First-principles data

formula & system & theory & remark & lowest principal value of the saddle's elastic dipole less the ground state's orientation average (positive if it expands the crystal) [eV] & middle principal value of the saddle's elastic dipole less the ground state's orientation average (positive if it expands the crystal) [eV] & highest principal value of the saddle's elastic dipole less the ground state's orientation average (positive if it expands the crystal) [eV] \\
\hline
cubic boron monoarsenide & zirconium hopping between interstitial positions, path: the lowest for long-range travel, charge 0 & DD-r2SCAN & not checked against measurements & -3.1 & 4.4 & 21.5 \\